Computed values

compound; symmetry; case; functional; remark; result; lab value
KI2; #2; -; PBEsol+D3(BJ); -; theoretical bandgap 1.78 eV; -
ScRh2NiB; #123; -3% biaxial strain in the (110) plane; TPSS; -; mean density of states in a window of roughly ±0.2 eV centred on E_F 0.057 states/eV per atom; -
Nb3N2; #167; -; MACE-MPA-0 (machine-learned potential); -; "C44 143.5 GPa; Poisson's ratio (Voigt–Reuss–Hill average) 0.297; longitudinal wave velocity of the polycrystalline aggregate 7.513 km/s; transverse sound velocity v_t of the polycrystalline aggregate 4.039 km/s; θ_D from the mean sound velocity 576.4 K"; -
SnPbO3; #146; -; PBEsol; -; ε_s 11.5; SnPbO3 (phase not stated): static permittivity 12 (ceramic, 293 K, at 1 MHz, high dielectric loss)
TaNi; #129; +1.5% biaxial strain in the (001) plane; PET-MAD-S 1.6 (machine-learned potential); -; volume per atom 14.5 Å³ per atom; -
TaRu5Al4; #123; -; PET-MAD-S 1.6 (machine-learned potential); without LO-TO splitting; top zone-centre optical mode 383 1/cm; -
NaAuCdS2; #156; -; PET-OMat-S (machine-learned potential); -; lowest zone-center optical phonon frequency (negative if imaginary) 31.22 1/cm; -
SrPb2Se3; #164; -; r2SCAN; without LO-TO splitting; top zone-centre optical mode 166 1/cm; -
C54 TiGe2; Fddd; -1% biaxial strain in the (001) plane; HSE03; -; lowest zone-center optical phonon frequency (negative if imaginary) 99.17 1/cm; -
BaCaCu; P4/nmm; -; r2SCAN; -; "ρ 3.947 g/cm³; mean NN distance 3.186 Å; cell parameter a 3.817 Å; lattice constant c 13.92 Å; mean bond length between the Cu site and its 12 nearest neighbours 3.430 Å"; -
Cu3Au-type Pd3Sn; -; -0.75% biaxial strain in the (111) plane; PBEsol; -; "total energy per atom referenced to zero strain 1.687 meV atom⁻¹; avg. in-plane stress (+ = tension) -2.382 GPa"; -
Hf2SSe2Te; #156; -; rev-vdW-DF2; -; mean density of states in a window of roughly ±0.2 eV centred on E_F 0.219 states/eV per atom; -
InGa3P3As; R3m; -; LDA; -; ΔH_f -0.30 eV per atom; -
Y2SnTe4; #12; -; MACE-MPA-0 (machine-learned potential); -; ΔH_f -1.11 eV per atom; -
Bi3SbS4F4; Pm; -; r2SCAN+D3(BJ); -; "average bond length from Bi to its 6 closest atoms 2.613 Å; average bond length from Sb to its 6 closest atoms 2.600 Å"; -
ZrTiPd2Cu2Al2; #115; -; PET-MAD-S 1.6 (machine-learned potential); without LO-TO splitting; top zone-centre optical mode 313 1/cm; -